Computed values

Ge2Bi3SbTe8 in Cm
functional: r²SCAN+rVV10
remark: doubtful: it includes the strain energy of another functional's geometry
energy of mixing ΔE_mix (reference states: GeSb2Te4 and GeBi2Te4, both in space group R3m): 0.966 meV per atom